Ca2Ir3ZnSi4 (P-4m2) by r2SCAN meta-GGA => avg. Bader charge (Ca) 1.41 e, avg. Bader charge (Ir) -2.06 e, avg. Bader charge (Zn) 0.20 e, avg. Bader charge (Si) 0.79 e
Cs2Al2O(AsO4)2 (P-1) by r2SCAN meta-GGA => avg. Bader charge (Cs) 0.90 e, avg. Bader charge (Al) 2.58 e, avg. Bader charge (As) 2.85 e, avg. Bader charge (O) -1.41 e